DFT results

Compound & Space group & Theory & Result \\
\hline
SrCeN2 & #166 & r2SCAN & zz component of the Sr electric-field-gradient tensor in its principal axis system -6.22 ×10²¹ V/m²; quadrupole asymmetry parameter for strontium 0.00; absolute value of the nuclear quadrupole coupling constant of strontium 45.8 MHz; position of the highest-frequency peak in the strontium NQR spectrum 7.64 MHz; zz component of the Ce electric-field-gradient tensor in its principal axis system 17.2 ×10²¹ V/m²; quadrupole asymmetry parameter for cerium 0.00 \\
TbAgTe2 & #113 & r2SCAN+rVV10 & zz component of the Ag electric-field-gradient tensor in its principal axis system 4.31 ×10²¹ V/m²; quadrupole asymmetry parameter for silver 0.00; zz component of the Te electric-field-gradient tensor in its principal axis system 13.3 ×10²¹ V/m²; quadrupole asymmetry parameter for tellurium 0.88 \\
C4H9NO4S & #7 & r2SCAN+rVV10 & zz component of the N electric-field-gradient tensor in its principal axis system 0.63 ×10²¹ V/m²; quadrupole asymmetry parameter for nitrogen 0.82; absolute value of the nuclear quadrupole coupling constant of nitrogen 0.313 MHz; position of the highest-frequency peak in the nitrogen NQR spectrum 0.299 MHz; zz component of the S electric-field-gradient tensor in its principal axis system -26.4 ×10²¹ V/m²; quadrupole asymmetry parameter for sulfur 0.64 \\
YPS & #129 & r2SCAN & zz component of the Y electric-field-gradient tensor in its principal axis system 4.04 ×10²¹ V/m²; quadrupole asymmetry parameter for yttrium 0.00; zz component of the P electric-field-gradient tensor in its principal axis system -15.0 ×10²¹ V/m²; quadrupole asymmetry parameter for phosphorus 0.00; zz component of the S electric-field-gradient tensor in its principal axis system -1.84 ×10²¹ V/m²; quadrupole asymmetry parameter for sulfur 0.00 \\
CoRhSn4 & #15 & r2SCAN & zz component of the Co electric-field-gradient tensor in its principal axis system 6.01 ×10²¹ V/m²; quadrupole asymmetry parameter for cobalt 0.02; absolute value of the nuclear quadrupole coupling constant of cobalt 61.0 MHz; position of the highest-frequency peak in the cobalt NQR spectrum 13.1 MHz; zz component of the Rh electric-field-gradient tensor in its principal axis system 1.67 ×10²¹ V/m²; quadrupole asymmetry parameter for rhodium 0.81 \\
Na2CoAuH6 & #164 & r2SCAN & zz component of the Na electric-field-gradient tensor in its principal axis system 1.11 ×10²¹ V/m²; quadrupole asymmetry parameter for sodium 0.00; absolute value of the nuclear quadrupole coupling constant of sodium 2.79 MHz; position of the highest-frequency peak in the sodium NQR spectrum 1.39 MHz; zz component of the Co electric-field-gradient tensor in its principal axis system 3.82 ×10²¹ V/m²; quadrupole asymmetry parameter for cobalt 0.00 \\
BaCm2Si2S8 & Cc & r2SCAN & zz component of the Ba electric-field-gradient tensor in its principal axis system 5.96 ×10²¹ V/m²; quadrupole asymmetry parameter for barium 0.45; absolute value of the nuclear quadrupole coupling constant of barium 34.0 MHz; position of the highest-frequency peak in the barium NQR spectrum 17.6 MHz \\
Fr2CeAg2Te4 & #12 & r2SCAN+rVV10 & zz component of the Fr electric-field-gradient tensor in its principal axis system -13.7 ×10²¹ V/m²; quadrupole asymmetry parameter for francium 0.10; zz component of the Ag electric-field-gradient tensor in its principal axis system -1.20 ×10²¹ V/m²; quadrupole asymmetry parameter for silver 0.24 \\
NiPt6Ag & #123 & r2SCAN & zz component of the Ni electric-field-gradient tensor in its principal axis system 6.92 ×10²¹ V/m²; quadrupole asymmetry parameter for nickel 0.00; absolute value of the nuclear quadrupole coupling constant of nickel 27.1 MHz; position of the highest-frequency peak in the nickel NQR spectrum 13.5 MHz; zz component of the Ag electric-field-gradient tensor in its principal axis system 0.86 ×10²¹ V/m²; quadrupole asymmetry parameter for silver 0.00 \\
Sr3YPt8 & #160 & r2SCAN & zz component of the Y electric-field-gradient tensor in its principal axis system 0.16 ×10²¹ V/m²; quadrupole asymmetry parameter for yttrium 0.00 \\
Mg2Fe3Ge4 & #69 & r2SCAN & zz component of the Mg electric-field-gradient tensor in its principal axis system -0.61 ×10²¹ V/m²; quadrupole asymmetry parameter for magnesium 0.91; absolute value of the nuclear quadrupole coupling constant of magnesium 2.92 MHz; position of the highest-frequency peak in the magnesium NQR spectrum 0.785 MHz; zz component of the Ge electric-field-gradient tensor in its principal axis system -10.5 ×10²¹ V/m²; quadrupole asymmetry parameter for germanium 0.16 \\
Ca2MnPd4Ge3 & P-4m2 & r2SCAN & zz component of the Ca electric-field-gradient tensor in its principal axis system 0.82 ×10²¹ V/m²; quadrupole asymmetry parameter for calcium 0.57; absolute value of the nuclear quadrupole coupling constant of calcium 0.810 MHz; position of the highest-frequency peak in the calcium NQR spectrum 0.168 MHz; zz component of the Mn electric-field-gradient tensor in its principal axis system 1.77 ×10²¹ V/m²; quadrupole asymmetry parameter for manganese 0.00 \\
MgMnIn2Br6 & #2 & r2SCAN+U+rVV10 & zz component of the Mg electric-field-gradient tensor in its principal axis system 0.40 ×10²¹ V/m²; quadrupole asymmetry parameter for magnesium 0.28; absolute value of the nuclear quadrupole coupling constant of magnesium 1.93 MHz; position of the highest-frequency peak in the magnesium NQR spectrum 0.570 MHz; zz component of the Mn electric-field-gradient tensor in its principal axis system 1.33 ×10²¹ V/m²; quadrupole asymmetry parameter for manganese 0.29 \\
CoRh5 & #123 & r2SCAN & zz component of the Co electric-field-gradient tensor in its principal axis system 2.72 ×10²¹ V/m²; quadrupole asymmetry parameter for cobalt 0.00; absolute value of the nuclear quadrupole coupling constant of cobalt 27.6 MHz; position of the highest-frequency peak in the cobalt NQR spectrum 5.92 MHz \\
Pb2In3PaSe6 & C2/m & r2SCAN+rVV10 & zz component of the Pb electric-field-gradient tensor in its principal axis system -2.28 ×10²¹ V/m²; quadrupole asymmetry parameter for lead 0.57; zz component of the Pa electric-field-gradient tensor in its principal axis system 6.21 ×10²¹ V/m²; quadrupole asymmetry parameter for protactinium 0.56 \\
Ba2ZnThTe5 & #36 & r2SCAN+rVV10 & zz component of the Zn electric-field-gradient tensor in its principal axis system 4.72 ×10²¹ V/m²; quadrupole asymmetry parameter for zinc 0.68; absolute value of the nuclear quadrupole coupling constant of zinc 13.9 MHz; position of the highest-frequency peak in the zinc NQR spectrum 3.89 MHz; zz component of the Th electric-field-gradient tensor in its principal axis system -13.3 ×10²¹ V/m²; quadrupole asymmetry parameter for thorium 0.50 \\